Computed values

According to TASK, Al5P2As2Sb in C2 (remark: doubtful) has an effective mass of electrons of 0.32 m₀.
According to evGW0@r2SCAN, LaHBrI in P-3m1 (on the lattice of YHBrI) has a calculated E$_{gap}$ of 5.50 eV.
According to TM, orthorhombic Ag$_{2}$MnGaSe$_{4}$ in Ama2 (remark: doubtful: it includes the strain energy of another functional's geometry) has a formation enthalpy of -0.23 eV atom⁻¹.
At the DFT-r2SCAN level, cubic ZrRuCoMg in F$\bar{4}$3m shows a minimum optical phonon frequency ω$_{min}$ at the Γ point (imaginary modes negative) of 169.7 1/cm.
At the DFT-r2SCAN level, monoclinic MgMn$_{2}$Hg$_{2}$Te$_{5}$ in Cm shows a theoretical density of 5.787 g/cm³, an average nearest-neighbor distance of 2.767 angstrom, a lattice parameter a of 15.08 angstrom, a b-axis length of 4.594 angstrom, a lattice parameter c of 11.17 angstrom and a β (conventional cell) of 119.5 deg.
At the RPA@PBEsol level, HfMo2Mn in F-43m (remark: doubtful: it includes the strain energy of another functional's geometry) shows a formation enthalpy of -0.04 eV atom⁻¹.
According to r2SCAN+rVV10, monoclinic SnGe$_{3}$Se$_{3}$Te in Pm ((001) biaxial strain, ε$_{∥}$ = +2.4%, ε$_{⊥}$ = 0) has an average nearest-neighbor distance of 2.621 angstrom, a shortest Sn–neighbor distance in the first coordination shell of 2.762 angstrom and a distance from tin to the furthest atom in its first coordination sphere of 2.919 angstrom.
At the DFT-r2SCAN level, monoclinic In$_{3}$BAs$_{4}$ in Cm shows a G$_{H}$ of 30.74 GPa, a polycrystalline Young's modulus (Hill) of 79.81 GPa, a ν$_{VRH}$ of 0.298, a H$_{V}$ (empirical estimate) of 4.642 GPa, a polycrystalline longitudinal sound velocity of 4.372 km/s and a polycrystalline transverse sound velocity of 2.345 km/s.
At the r2SCAN+rVV10 level, trigonal NiAu$_{2}$InBi in P3m1 (constrained to the PdAu$_{2}$InBi lattice) shows an electronic density of states near the Fermi level (within about 0.2 eV) of 0.538 states/eV per atom.
At the DFT-r2SCAN level, tetragonal TaPt$_{2}$Al$_{3}$ in P4/mmm shows a formation enthalpy of -0.77 eV atom⁻¹.
At the DFT-PBEsol level, Na2BiSbO4 in C2 shows a calculated E$_{gap}$ of 1.03 eV.
At the DFT (LDA) level, tetragonal Ag$_{6}$CdGe in P4/mmm shows an electronic density of states near the Fermi level (within about 0.2 eV) of 0.275 states/eV per atom.